First-principles data

Calculations on triclinic ordered KSbSe₁.₅S₀.₅ (P1, triclinic) with r2SCAN+rVV10 yield an effective mass of holes at 19° to the a-axis of 0.65 m₀, a hole effective mass mh* at 17° from [010] of 1.0 m₀ and a hole mass 13° off the ab-plane normal of 2.1 m₀.